amorphous In-Ga-Zn-O (In:Ga:Zn = 3:2:1), In atom (neighbours O at 2.03, 2.07, 2.20 and 2.21 Å; H at 1.86 Å; nearest metal Ga at 3.10 Å; 1.86 Å from the defect) at interstitial H (charge -1; as H on metal; nearest metals In at 1.9 Å, In at 2.2 Å, In at 2.7 Å, In at 2.8 Å and Ga at 2.9 Å) / HSE06 ΔSCF on r2SCAN geometries (remark: not checked against measurements; a learned potential made the glass; usually not the lowest form at this charge; without the cell's charged background, about 0.2 eV higher per unit of positive charge) / In 3d binding energy relative to the average for indium in the defect-free film: -0.13 eV
amorphous In-Zn mixed oxide with a molar In-to-Zn ratio of 1:1, In atom (with a share of the trapped electrons; neighbours O at 2.08, 2.11 and 2.28 Å; nearest metal In at 2.82 Å; 3.17 Å from the defect) at interstitial H (charge -1; as a hydroxyl; nearest metals In at 2.6 Å, In at 2.7 Å, In at 3.2 Å, In at 3.2 Å and In at 3.4 Å) / LAK ΔSCF on r2SCAN geometries (remark: not checked against measurements; a learned potential made the glass; it may ionize in a larger cell; metals trap two of the electrons, and in HSE06 such forms are almost never as stable as charge +1; without the cell's charged background, about 0.2 eV higher per unit of positive charge) / In 3d binding energy relative to the average for indium in the defect-free film: -0.37 eV
amorphous In-Ga mixed oxide with a molar In-to-Ga ratio of 2:1, In atom (neighbours O at 2.14, 2.14, 2.15, 2.17, 2.21 and 2.44 Å; nearest metal Ga at 3.18 Å; 2.62 Å from the defect) at interstitial H (charge +1; as a hydroxyl; nearest metals In at 2.5 Å, In at 2.6 Å, In at 2.8 Å, Ga at 2.8 Å and In at 3.1 Å) / LAK ΔSCF on r2SCAN geometries (remark: not checked against measurements; a learned potential made the glass; without the cell's charged background, about 0.2 eV higher per unit of positive charge) / In 3d binding energy relative to the average for indium in the defect-free film: 0.01 eV